A free-standing 2D crystal of Hf2VS4Te2 in C2/m (1 layer) was studied in HISS (remark: doubtful: this k-mesh is coarse for a metal), where its E_vac − E_F equals 6.20 eV. Within DFT (r2SCAN), the PdAu2Cu2Zn2 (001) surface in C2/m (6.3 Å film) is found to have an E_vac − E_F of 4.70 eV. Within r²SCAN+SOC, the Ba2ZnAl (11-20) surface in R3m (8.9 Å film) is found to have an E_vac − E_F of 2.58 eV. the Au4InGa2 (10-11) surface in R-3m (7.3 Å film) was studied in DFT (PBEsol), where its E_vac − E_F equals 4.70 eV. the ordered In0.5Ga0.5O (11-20) surface in R-3m (9.0 Å film) was studied in DFT (LDA), where its E_vac − E_F equals 4.72 eV. A tin dopant on an indium site in a sheet of InS (1 in 18) was studied in PBEsol+D3(BJ), where its E_vac − E_F equals 4.43 eV. Within optB86b-vdW, the YScAg4 (101) surface in P4/mmm (10.0 Å film) is found to have an E_vac − E_F of 4.38 eV. Within DFT (r2SCAN), the (010) surface of orthorhombic gersdorffite (NiAsS) (11.2 Å film) is found to have an E_vac − E_F of 5.00 eV.